A substitutional oxygen impurity at the phosphorus site (OP) in K4BeP2 in R-3m, #166 was studied in HSE06, where its (0/+1) defect level above the top of the valence band equals 1.63 eV and its (0/+1) defect level below the bottom of the conduction band equals 0.26 eV.

A missing oxygen atom (VO) in Hf3TiO8 in P-1, #2 (2i site at (0.43, 0.66, 0.92)) was studied in HSE06 (remark: further charges may be stable), where its (+1/+2) defect level above the top of the valence band equals 3.96 eV, its (+1/+2) defect level below the bottom of the conduction band equals 0.71 eV, its (0/+1) defect level above the top of the valence band equals 4.18 eV and its (0/+1) defect level below the bottom of the conduction band equals 0.49 eV.

The (100) surface of Rb2GeB4O9 in P21 (ending in O over O, from the bulk band edges) was studied in r2SCAN, where its E_vac − E_VBM equals 5.93 eV.

The (110) surface plane of Ni2GaO4 in Fd-3m, #227 (outermost layer half a plane of O, subsurface half a plane of NiO and NiGaO2) was studied in r2SCAN, where its shift of the outer O atoms toward the vacuum, relative to the slab midplane equals -0.10 Å.

A small electron polaron in Ba2HfSe2S2 in I4/mmm, #139 was studied in r2SCAN+rVV10 (remark: no self-trapped carrier was found), where its trapping energy E_trap equals 0.00 eV.

The (110) surface plane of CuCrHfS4 in Imma, #74 (outermost layer half a plane of Cu, subsurface S) was studied in r2SCAN, where its shift of the outer Cu atoms toward the vacuum, relative to the slab midplane equals -1.67 Å.

The (101) surface of Gd2S3-type Y2O3 in Pnma (ending in Y over O) was studied in r2SCAN, where its shift of the outer Y atoms toward the vacuum, relative to the slab midplane equals -0.25 Å.

Ge vacancy in Ba2Ge2Te5 in Pna21 (site 4a at 0.06 0.52 0.36, in the growth that favours it most) was studied in r2SCAN+rVV10 with HSE06 band edges (remark: further charges may be stable), where its energy of defect formation with the Fermi level at the gap centre equals 1.36 eV.

Within r2SCAN with HSE06 band edges, a substitutional aluminum impurity at the silicon site (AlSi) in Cu2ZnSiTeS3 in Cm, #8 (in the growth regime where the defect forms most readily) is found to have a formation energy at the VBM for charge state 0 of 0.81 eV and a formation energy at the VBM for charge state -1 of 1.02 eV.

B-tantala was studied in r2SCAN, where its nearest-neighbour Ta–O distance equals 1.84 Å.

Within r2SCAN with HSE06 band edges, a germanium vacancy (VGe) in 4H-germanium in P6_3/mmc, #194 (4e site (0, 0, 0.09)) (remark: In silicon so small a cell misses the pairing of the vacancy's bonds, so +1 comes out stable, which it isn't, and in r2SCAN the levels were 0.4 eV off) is found to have a (-1/0) defect level above the top of the valence band of 0.02 eV, a (-1/0) defect level below the bottom of the conduction band of 0.55 eV, a (-2/-1) defect level above the top of the valence band of 0.09 eV and a (-2/-1) defect level below the bottom of the conduction band of 0.48 eV.

Within HSE06, the (10-110) surface plane of Ca4MgTe5 in R-3m, #166 (outermost layer Ca4MgTe5, subsurface Ca4MgTe5, from the bulk band edges) is found to have an E_vac − E_CBM of 2.59 eV.